{"compound": "gaseous In(C5Me5)Me", "system": "name: methyl(pentamethylcyclopentadienyl)indium", "method": "B2GP-PLYP-D3(BJ)//ωB97X-D3(BJ)", "remark": "not checked against measurements", "vertical ionization energy [eV]": 5.87, "adiabatic ionization energy [eV]": 5.40, "vertical electron affinity [eV]": 0.95}
{"compound": "gaseous PFCl", "system": "name: chlorofluorophosphorus", "method": "PBE0-D3(BJ)//ωB97X-D3(BJ)", "remark": "not checked against measurements", "vertical ionization energy [eV]": 9.05, "adiabatic ionization energy [eV]": 8.83, "vertical electron affinity [eV]": 0.85, "adiabatic electron affinity [eV]": 1.08, "anion vertical detachment energy [eV]": 1.31}
{"compound": "gaseous GeCl3(O2CH)", "system": "name: trichloro(formato)germane", "method": "r2SCAN-D4//ωB97X-D3(BJ)", "remark": "not checked against measurements", "vertical ionization energy [eV]": 10.65, "adiabatic ionization energy [eV]": 10.10, "vertical electron affinity [eV]": 0.51, "adiabatic electron affinity [eV]": 2.11, "anion vertical detachment energy [eV]": 3.67}
{"compound": "gaseous SnEt3Cl", "system": "name: chlorotriethyltin", "method": "ωB97M-V//ωB97X-D3(BJ)", "remark": "not checked against measurements", "vertical ionization energy [eV]": 9.30, "adiabatic ionization energy [eV]": 8.44, "adiabatic electron affinity [eV]": 0.19, "anion vertical detachment energy [eV]": 1.90}
{"compound": "gaseous GeF4(PH3)", "system": "name: tetrafluoro(phosphine)germanium", "method": "r2SCAN-D4//ωB97X-D3(BJ)", "remark": "not checked against measurements", "vertical ionization energy [eV]": 11.22, "adiabatic ionization energy (the cation is in loosely held pieces) [eV]": 9.54, "adiabatic electron affinity (the anion is in loosely held pieces) [eV]": 1.59, "anion vertical detachment energy (the anion is in loosely held pieces) [eV]": 3.83}
{"compound": "gaseous TiF4(OMe2)", "system": "name: (dimethyl ether)tetrafluorotitanium", "method": "PBE0-D3(BJ)//ωB97X-D3(BJ)", "remark": "not checked against measurements", "vertical ionization energy [eV]": 11.29, "adiabatic ionization energy (the cation is in loosely held pieces) [eV]": 9.92, "vertical electron affinity [eV]": 0.35, "adiabatic electron affinity [eV]": 1.16, "anion vertical detachment energy [eV]": 2.14}
{"compound": "gaseous Rh(Me-amd)(C2H4)2", "system": "name: (N,N'-dimethylacetamidinato)bis(ethylene)rhodium", "method": "B2GP-PLYP-D3(BJ)//ωB97X-D3(BJ)", "remark": "not checked against measurements", "vertical ionization energy [eV]": 7.33, "adiabatic ionization energy [eV]": 7.04, "adiabatic electron affinity [eV]": -0.01}
{"compound": "gaseous RhH(OAc)2", "system": "name: bis(acetato)hydridorhodium", "method": "ωB97M-V//ωB97X-D3(BJ)", "remark": "not checked against measurements", "vertical ionization energy [eV]": 9.28, "adiabatic ionization energy [eV]": 8.98, "vertical electron affinity [eV]": 0.02, "adiabatic electron affinity [eV]": 1.64, "anion vertical detachment energy [eV]": 3.53}
{"compound": "gaseous Cu(acac)(C2H4)", "system": "name: (acetylacetonato)(ethylene)copper", "method": "B2GP-PLYP-D3(BJ)//ωB97X-D3(BJ)", "remark": "not checked against measurements", "vertical ionization energy [eV]": 8.24, "adiabatic ionization energy [eV]": 7.87}
{"compound": "gaseous MoCl2(CO)2", "system": "name: dicarbonyldichloromolybdenum", "method": "CCSD(T)//ωB97X-D3(BJ)", "remark": "not checked against measurements", "vertical ionization energy [eV]": 8.66, "adiabatic ionization energy [eV]": 8.34, "vertical electron affinity [eV]": 2.50, "adiabatic electron affinity [eV]": 2.97, "anion vertical detachment energy [eV]": 3.33}
{"compound": "gaseous SeOBr2", "system": "name: dibromooxoselenium", "method": "CCSD(T)//ωB97X-D3(BJ)", "remark": "not checked against measurements", "vertical ionization energy [eV]": 10.59, "adiabatic ionization energy [eV]": 10.46, "vertical electron affinity [eV]": 1.27, "adiabatic electron affinity [eV]": 2.87, "anion vertical detachment energy [eV]": 4.28}
{"compound": "gaseous ZrCl3(OAc)", "system": "name: (acetato)trichlorozirconium", "method": "ωB97M-V//ωB97X-D3(BJ)", "remark": "not checked against measurements", "vertical ionization energy [eV]": 11.34, "adiabatic ionization energy [eV]": 10.32, "vertical electron affinity [eV]": 0.84, "adiabatic electron affinity [eV]": 1.35, "anion vertical detachment energy [eV]": 1.88}
{"compound": "gaseous GeCpCl3", "system": "name: trichloro(cyclopentadienyl)germane", "method": "B2GP-PLYP-D3(BJ)//ωB97X-D3(BJ)", "remark": "not checked against measurements", "vertical ionization energy [eV]": 8.95, "adiabatic ionization energy [eV]": 8.58, "vertical electron affinity [eV]": 0.28, "adiabatic electron affinity [eV]": 1.40, "anion vertical detachment energy [eV]": 3.05}
{"compound": "gaseous Zn(SiH3)", "system": "name: (silyl)zinc", "method": "CCSD(T)//ωB97X-D3(BJ)", "remark": "not checked against measurements", "vertical ionization energy [eV]": 7.07, "adiabatic ionization energy [eV]": 6.83, "vertical electron affinity [eV]": 1.04, "adiabatic electron affinity [eV]": 1.32, "anion vertical detachment energy [eV]": 1.61}
{"compound": "gaseous SiF3(StBu)", "system": "name: (tert-butanethiolato)trifluorosilane", "method": "B2GP-PLYP-D3(BJ)//ωB97X-D3(BJ)", "remark": "not checked against measurements", "vertical ionization energy [eV]": 9.79, "adiabatic ionization energy [eV]": 9.35, "adiabatic electron affinity (the anion is in loosely held pieces) [eV]": 0.90, "anion vertical detachment energy (the anion is in loosely held pieces) [eV]": 3.60}
{"compound": "gaseous GeCp(OH)", "system": "name: (cyclopentadienyl)(hydroxo)germanium", "method": "PBE0-D3(BJ)//ωB97X-D3(BJ)", "remark": "not checked against measurements", "vertical ionization energy [eV]": 8.67, "adiabatic ionization energy (the cation is rearranged) [eV]": 8.17, "adiabatic electron affinity (the anion is rearranged) [eV]": 0.37, "anion vertical detachment energy (the anion is rearranged) [eV]": 0.90}
{"compound": "gaseous Rh(NO)", "system": "name: nitrosylrhodium", "method": "B2GP-PLYP-D3(BJ)//ωB97X-D3(BJ)", "remark": "not checked against measurements; the double hybrid and the other functionals disagree; spin-contaminated; an electronic state is unsure", "vertical ionization energy [eV]": 9.27}
{"compound": "gaseous HNC", "system": "name: hydrogen isocyanide", "method": "CCSD(T)//ωB97X-D3(BJ)", "vertical ionization energy [eV]": 12.05, "adiabatic ionization energy [eV]": 12.02}
{"compound": "gaseous SiCl2(NEt2)", "system": "name: dichloro(diethylamido)silicon", "method": "ωB97M-V//ωB97X-D3(BJ)", "remark": "not checked against measurements", "vertical ionization energy [eV]": 7.55, "adiabatic ionization energy [eV]": 6.42, "vertical electron affinity [eV]": 1.19, "adiabatic electron affinity [eV]": 2.39, "anion vertical detachment energy [eV]": 3.33}
{"compound": "gaseous PH(NHMe)2", "system": "name: bis(methylamino)phosphine", "method": "ωB97M-V//ωB97X-D3(BJ)", "remark": "not checked against measurements", "vertical ionization energy [eV]": 8.71, "adiabatic ionization energy [eV]": 7.69}
{"compound": "gaseous Hf(CH2SiMe3)Cl3", "system": "name: trichloro(trimethylsilylmethyl)hafnium", "method": "ωB97M-V//ωB97X-D3(BJ)", "remark": "not checked against measurements", "vertical ionization energy [eV]": 9.80, "adiabatic ionization energy (the cation is rearranged) [eV]": 9.00, "vertical electron affinity [eV]": 0.24, "adiabatic electron affinity [eV]": 0.84, "anion vertical detachment energy [eV]": 1.93}
{"compound": "gaseous Zn(tBu)", "system": "name: (tert-butyl)zinc", "method": "CCSD(T)//ωB97X-D3(BJ)", "remark": "not checked against measurements", "vertical ionization energy [eV]": 6.72, "adiabatic ionization energy [eV]": 6.61, "vertical electron affinity [eV]": 0.85, "adiabatic electron affinity [eV]": 0.91, "anion vertical detachment energy [eV]": 1.00}
{"compound": "gaseous CoF(NH2)", "system": "name: amidofluorocobalt", "method": "B2GP-PLYP-D3(BJ)//ωB97X-D3(BJ)", "remark": "not checked against measurements", "vertical ionization energy [eV]": 9.47}
{"compound": "gaseous FeCp(CO)", "system": "name: carbonyl(cyclopentadienyl)iron", "method": "B2GP-PLYP-D3(BJ)//ωB97X-D3(BJ)", "remark": "not checked against measurements; spin-contaminated", "vertical ionization energy [eV]": 7.19, "vertical electron affinity [eV]": 0.57, "adiabatic electron affinity [eV]": 0.91, "anion vertical detachment energy [eV]": 0.66}
{"compound": "gaseous SiOI2", "system": "name: diiodooxosilicon", "method": "r2SCAN-D4//ωB97X-D3(BJ)", "remark": "this method's mean absolute error is over its lab check's limit", "vertical ionization energy [eV]": 9.64}
{"compound": "gaseous Hf(SH)4", "system": "name: tetrakis(sulfanyl)hafnium", "method": "ωB97M-V//ωB97X-D3(BJ)", "remark": "not checked against measurements", "vertical ionization energy [eV]": 9.96, "adiabatic ionization energy [eV]": 9.22, "vertical electron affinity [eV]": 0.73, "adiabatic electron affinity [eV]": 1.24, "anion vertical detachment energy [eV]": 1.65}
{"compound": "gaseous InCl2(NMe3)", "system": "name: dichloro(trimethylamine)indium", "method": "PBE0-D3(BJ)//ωB97X-D3(BJ)", "remark": "not checked against measurements", "vertical ionization energy [eV]": 7.69, "adiabatic ionization energy [eV]": 6.71, "vertical electron affinity [eV]": 1.67, "adiabatic electron affinity [eV]": 2.55, "anion vertical detachment energy [eV]": 3.21}
{"compound": "gaseous Se(SiH3)Cl", "system": "name: chloro(silyl)selenium", "method": "PBE0-D3(BJ)//ωB97X-D3(BJ)", "remark": "not checked against measurements", "vertical ionization energy [eV]": 9.11, "adiabatic ionization energy [eV]": 8.86, "vertical electron affinity [eV]": 0.63, "adiabatic electron affinity [eV]": 1.97, "anion vertical detachment energy [eV]": 3.46}
{"compound": "gaseous ZrF2(NH2)", "system": "name: amidodifluorozirconium", "method": "CCSD(T)//ωB97X-D3(BJ)", "remark": "not checked against measurements", "vertical ionization energy [eV]": 7.24, "adiabatic ionization energy [eV]": 7.10, "vertical electron affinity [eV]": 0.70, "adiabatic electron affinity [eV]": 0.75, "anion vertical detachment energy [eV]": 0.76}
{"compound": "gaseous AlCl(NMe2)2", "system": "name: chlorobis(dimethylamido)aluminium", "method": "B2GP-PLYP-D3(BJ)//ωB97X-D3(BJ)", "vertical ionization energy [eV]": 8.11}
{"compound": "gaseous InH(NEt2)", "system": "name: (diethylamido)hydridoindium", "method": "r2SCAN-D4//ωB97X-D3(BJ)", "remark": "not checked against measurements", "vertical ionization energy [eV]": 7.37, "adiabatic ionization energy [eV]": 6.04, "vertical electron affinity [eV]": 0.99, "adiabatic electron affinity [eV]": 1.58, "anion vertical detachment energy [eV]": 1.85}
{"compound": "gaseous BHMe2", "system": "name: dimethylborane", "method": "PBE0-D3(BJ)//ωB97X-D3(BJ)", "vertical ionization energy [eV]": 11.03, "adiabatic ionization energy [eV]": 10.01}